| Formula | Case | Method | Remark | Length of the new La-N bond in the product [Å] |
|---|---|---|---|---|
| a-Si3N4 slab terminated by NH2 (4.3 nm⁻²) and NH (4.3 nm⁻²) | reaction N-H* + LaCp3 → N-La(C5H5)2* + CpH (LaCp3 = tris(cyclopentadienyl)lanthanum), 1.16 nm² periodic slab model | r2SCAN+rVV10 | its edge-sharing tetrahedra may be unusually reactive; one patch of a glass that a learned potential made; the slab has a lower form | 2.38 |